Simulation summary

Formula & Case & Functional & Remark & BDE at 0 K [eV] \\
\hline
gas-phase dissociation MoO2H(iPr-amd) → MoO2(iPr-amd) + H & iPr-amd: N,N'-diisopropylacetamidinato & PBE0-D3(BJ)//ωB97X-D3(BJ) & not checked against measurements & 2.32 \\
gas-phase dissociation PdCl2(cod) → PdCl(cod) + Cl & cod: 1,5-cyclooctadiene & r²SCAN-D4//ωB97X-D3(BJ) & not checked against measurements & 3.12 \\
gas-phase dissociation BCl2(OPh) → BCl2 + OPh & - & CCSD(T)//ωB97X-D3(BJ) & not checked against measurements & 5.00 \\
the gas-phase dissociation PCl2(hmds) → PCl(hmds) + Cl & hmds: bis(trimethylsilyl)amido & ωB97M-V//ωB97X-D3(BJ) & not checked against measurements & 3.45 \\
gas-phase dissociation Pd(NH2)(acac) → Pd(acac) + NH2 & acac: acetylacetonato & B2GP-PLYP-D3(BJ)//ωB97X-D3(BJ) & not checked against measurements & 2.20 \\
the gas-phase dissociation MgCp(iPr) → MgCp + iPr & - & CCSD(T)//ωB97X-D3(BJ) & not checked against measurements & 2.27 \\
the gas-phase dissociation CrO2(OH)(OtBu) → CrO2(OH) + OtBu & - & ωB97M-V//ωB97X-D3(BJ) & not checked against measurements; the double hybrid and the other functionals disagree & 2.91 \\
the gas-phase dissociation MgCp2(NH3) → MgCp(NH3) + Cp & - & B2GP-PLYP-D3(BJ)//ωB97X-D3(BJ) & not checked against measurements & 3.43 \\
gas-phase dissociation ScH(iPr)2 → ScH(iPr) + iPr & - & r²SCAN-D4//ωB97X-D3(BJ) & not checked against measurements & 2.55 \\
gas-phase dissociation NbCl4(NHtBu) → NbCl3(NHtBu) + Cl & - & ωB97M-V//ωB97X-D3(BJ) & not checked against measurements & 2.83 \\
Mn(SiH₃)(CO)₄ + CO dissociation channel of the isolated Mn(SiH₃)(CO)₅ molecule & - & ωB97M-V//ωB97X-D3(BJ) & not checked against measurements & 1.74 \\
the gas-phase dissociation Cr(CO)4(N2) → Cr(CO)4 + N2 & - & r²SCAN-D4//ωB97X-D3(BJ) & not checked against measurements & 1.05 \\
gas-phase dissociation Sc(OH)(OiPr)2 → Sc(OH)(OiPr) + OiPr & - & PBE0-D3(BJ)//ωB97X-D3(BJ) & not checked against measurements & 4.77 \\
the gas-phase dissociation Hf(OMe)4(SMe2) → Hf(OMe)4 + Me2S & - & ωB97M-V//ωB97X-D3(BJ) & not checked against measurements & 0.42 \\
gas-phase dissociation PMe2(NiPr2) → PMe(NiPr2) + CH3 & - & r²SCAN-D4//ωB97X-D3(BJ) & not checked against measurements & 2.71 \\
removal of one chlorine atom from an isolated HfCl₃(OAc) molecule to leave HfCl₂(OAc) & - & CCSD(T)//ωB97X-D3(BJ) & not checked against measurements & 5.21 \\
gas-phase dissociation SbMe2(NiPr2) → SbMe(NiPr2) + CH3 & - & r²SCAN-D4//ωB97X-D3(BJ) & not checked against measurements & 2.20 \\
gas-phase dissociation ScCl2(OSiMe3) → ScCl(OSiMe3) + Cl & - & CCSD(T)//ωB97X-D3(BJ) & not checked against measurements & 5.33 \\
gas-phase dissociation Mg(NHMe)(NEtMe) → Mg(NEtMe) + NHMe & - & B2GP-PLYP-D3(BJ)//ωB97X-D3(BJ) & not checked against measurements & 3.16 \\
removal of one chlorine atom from an isolated MoF₂Cl₄ molecule to leave MoF₂Cl₃ & - & CCSD(T)//ωB97X-D3(BJ) & not checked against measurements; some of this molecule's thresholds have a large triples correction & 1.46 \\
gas-phase dissociation ScCl2(NHtBu) → ScCl(NHtBu) + Cl & - & r²SCAN-D4//ωB97X-D3(BJ) & not checked against measurements & 5.36 \\
gas-phase dissociation TeH(NHtBu) → TeH + NHtBu & - & CCSD(T)//ωB97X-D3(BJ) & not checked against measurements & 1.97 \\
dissociation of hexafluoroacetylacetonate from BCl₂(hfac) in the gas phase & hfac: hexafluoroacetylacetonato & PBE0-D3(BJ)//ωB97X-D3(BJ) & not checked against measurements & 5.40 \\